RbRhSe2 [R-3m]; PET-OMat-S (machine-learned potential) (remark: without LO-TO splitting); highest phonon wavenumber at q = 0 (without LO–TO splitting) 224 1/cm
NpPt2 [Fd-3m]; GGA-PBEsol (remark: without LO-TO splitting); highest phonon wavenumber at q = 0 (without LO–TO splitting) 241 1/cm
BaInP [P63/mmc]; LDA (remark: without LO-TO splitting); highest phonon wavenumber at q = 0 (without LO–TO splitting) 234 1/cm
V3WC4 [P4/mmm]; GGA-PBEsol (remark: without LO-TO splitting); highest phonon wavenumber at q = 0 (without LO–TO splitting) 724 1/cm
HfGeO4 [Cmmm]; GGA-PBEsol (remark: without LO-TO splitting); highest phonon wavenumber at q = 0 (without LO–TO splitting) 800 1/cm
FePdAl2 [P4/mmm], using the FeNiAl2 cell parameters; HSE12s (remark: without LO-TO splitting); highest phonon wavenumber at q = 0 (without LO–TO splitting) 525 1/cm
MgAs2 [Cmce]; SevenNet-l3i5 (machine-learned potential) (remark: without LO-TO splitting); highest phonon wavenumber at q = 0 (without LO–TO splitting) 262 1/cm
MoNbAs3 [C2/m]; GGA-PBEsol (remark: without LO-TO splitting); highest phonon wavenumber at q = 0 (without LO–TO splitting) 296 1/cm
CuPdSn6 [R-3]; SevenNet-l3i5 (machine-learned potential) (remark: without LO-TO splitting); highest phonon wavenumber at q = 0 (without LO–TO splitting) 171 1/cm
Zr5IrGa2 [I4/mmm]; MACE-MPA-0 (machine-learned potential) (remark: without LO-TO splitting); highest phonon wavenumber at q = 0 (without LO–TO splitting) 183 1/cm
Cu2Sn2P3Sb [C2]; MACE-MPA-0 (machine-learned potential) (remark: without LO-TO splitting); highest phonon wavenumber at q = 0 (without LO–TO splitting) 304 1/cm
Mn2FePb3 [Cmmm]; GGA-PBEsol (remark: without LO-TO splitting); highest phonon wavenumber at q = 0 (without LO–TO splitting) 246 1/cm
Cs2Na2HfTe4 [C222]; MACE-MPA-0 (machine-learned potential) (remark: without LO-TO splitting); highest phonon wavenumber at q = 0 (without LO–TO splitting) 223 1/cm
C6H6Te6 [P2_1/c]; rVV10 (remark: without LO-TO splitting); highest phonon wavenumber at q = 0 (without LO–TO splitting) 3017 1/cm
Zr2NbRh2 [Immm]; GGA-PBEsol (remark: without LO-TO splitting); highest phonon wavenumber at q = 0 (without LO–TO splitting) 244 1/cm
Ba2SnBi5 [I4mm]; GGA-PBEsol (remark: without LO-TO splitting); highest phonon wavenumber at q = 0 (without LO–TO splitting) 115 1/cm
CsNaPdSe2 [Imm2]; MACE-MPA-0 (machine-learned potential) (remark: without LO-TO splitting); highest phonon wavenumber at q = 0 (without LO–TO splitting) 212 1/cm
ZrAgF6 [Fm-3m]; PET-MAD-S 1.6 (machine-learned potential) (remark: without LO-TO splitting); highest phonon wavenumber at q = 0 (without LO–TO splitting) 628 1/cm
Rb2HgF6 [Fm-3m]; PET-MAD-S 1.6 (machine-learned potential) (remark: without LO-TO splitting); highest phonon wavenumber at q = 0 (without LO–TO splitting) 463 1/cm
Y2Pt3PdCd2 [P3m1]; GGA-PBEsol (remark: without LO-TO splitting); highest phonon wavenumber at q = 0 (without LO–TO splitting) 180 1/cm
Ag7Cu [C2/m]; SevenNet-0 (machine-learned potential) (remark: without LO-TO splitting); highest phonon wavenumber at q = 0 (without LO–TO splitting) 175 1/cm
MnNi7 [Cmmm]; PET-OMat-S (machine-learned potential) (remark: without LO-TO splitting); highest phonon wavenumber at q = 0 (without LO–TO splitting) 283 1/cm
Zr6FeMg5 [Immm]; PET-OMat-S (machine-learned potential) (remark: without LO-TO splitting); highest phonon wavenumber at q = 0 (without LO–TO splitting) 298 1/cm
Ga2Al5P4As3 [R3m]; PET-MAD-S 1.6 (machine-learned potential) (remark: without LO-TO splitting); highest phonon wavenumber at q = 0 (without LO–TO splitting) 458 1/cm
InPtSi [Pnma]; MACE-MPA-0 (machine-learned potential) (remark: without LO-TO splitting); highest phonon wavenumber at q = 0 (without LO–TO splitting) 317 1/cm
MgHg2Zn3Se6 [Pmm2]; PET-MAD-S 1.6 (machine-learned potential) (remark: without LO-TO splitting); highest phonon wavenumber at q = 0 (without LO–TO splitting) 324 1/cm
Ca2NiLi3Ga4 [P-4m2]; MACE-MPA-0 (machine-learned potential) (remark: without LO-TO splitting); highest phonon wavenumber at q = 0 (without LO–TO splitting) 434 1/cm
Rh4NiSi2 [R-3m]; MACE-MPA-0 (machine-learned potential) (remark: without LO-TO splitting); highest phonon wavenumber at q = 0 (without LO–TO splitting) 306 1/cm
YSc2InAs [P4/mmm]; SevenNet-0 (machine-learned potential) (remark: without LO-TO splitting); highest phonon wavenumber at q = 0 (without LO–TO splitting) 399 1/cm
Ni2CuAl5 [Imm2]; SevenNet-l3i5 (machine-learned potential) (remark: without LO-TO splitting); highest phonon wavenumber at q = 0 (without LO–TO splitting) 391 1/cm
TaRh [Pm-3m]; GGA-PBEsol (remark: without LO-TO splitting); highest phonon wavenumber at q = 0 (without LO–TO splitting) 103 1/cm
Sr3NiO4 [R-3c]; MACE-MPA-0 (machine-learned potential) (remark: without LO-TO splitting); highest phonon wavenumber at q = 0 (without LO–TO splitting) 520 1/cm